DFT results

- Hg2(S2)(SO4) [C2]: QSGW calculated energy band gap 4.33 eV
- perovskite YTiO3(0 1 0) surface: r²SCAN surface energy per unit area 1.32 J/m2